- wurtzite AlN, under 6 GPa: PBE0@PBE calculated lowest direct band-gap energy E_dir 6.446 eV [lab value: AlN (wurtzite, P63mc) at ambient pressure: band gap 6.02 eV (298 K)]
- zinc-blende SiC, under +3.6% shear between [001] and [110]: GW (G0W0 from PBE) calculated lowest direct band-gap energy E_dir 5.341 eV [lab value: unstrained SiC (cubic, F-43m): smallest direct gap 6.0 eV (300 K)]